First-principles data

- half-Heusler LiGaSn (F-43m): DFT-r2SCAN density 5.11 g/cm³, energy above competing phases -50 meV/atom, cohesive energy 2.86 eV/atom, states at Fermi level 0.03 per eV per atom
- Y27Ge53 (C2, No. 5): DFT-r2SCAN density 5.92 g/cm³, energy above competing phases 47 meV/atom, cohesive energy 4.61 eV/atom, states at Fermi level 0.26 per eV per atom
- MgZrS3 (R-3, No. 148): r²SCAN+rVV10 density 3.36 g/cm³, energy above competing phases 35 meV/atom, cohesive energy 5.13 eV/atom
- MgAg2 (P-3m1), no spin: DFT-r2SCAN density 7.38 g/cm³, cohesive energy 2.53 eV/atom, states at Fermi level 0.272 per eV per atom